MgSc4Ag (space group P4/mmm), (101) surface, 12.6 Å film by DFT-PBEsol => density of electronic states g(E) within roughly 0.2 eV on either side of the Fermi level 1.748 states/eV per atom
HfTiB4 (space group I-4m2), (100) surface, 8.0 Å film by DFT-r2SCAN => mean distance to the closest neighbouring atom 1.958 Å, film thickness measured between the outermost atomic centers 6.596 Å, shortest nearest-neighbor distance 1.708 Å
Pd$_5$AuAs (space group P4/mmm) by DFT-r2SCAN => length of lattice vector a 4.001 Å, c 7.007 Å, ρ 11.90 g cm⁻³, mean distance to the closest neighbouring atom 2.583 Å, mean interatomic distance between arsenic and its 8 nearest neighbouring atoms 2.485 Å
EuAg4In8 (space group C2/m) by PBEsol+SOC => density of electronic states g(E) within roughly 0.4 eV on either side of the Fermi level 0.600 states/eV per atom, maximum local spin moment 6.549 Bohr magnetons, largest absolute orbital contribution to an atom's magnetic moment 0.237 Bohr magnetons
α-manganese sulfide by DFT (LDA) => magnetic moment 1.89 μB per atom
Ir2CoZn (space group P4mm), (110) surface, 3.8 Å film by BEEF-vdW => density of electronic states g(E) within roughly 0.2 eV on either side of the Fermi level 1.296 states/eV per atom, DOS spin polarization near E$_F$ -12.96 %, maximum local spin moment 1.666 Bohr magnetons
NbTe4 (space group C2/c), Ba substituting for Nb, 1 in 6 by DFT-HSE06 (remark: doubtful: it includes the strain energy of another functional's geometry) => substitutional energy -0.26 eV
Pd$_3$Se$_4$ (space group C2/m) by DFT-PBEsol => incompressibility 94 GPa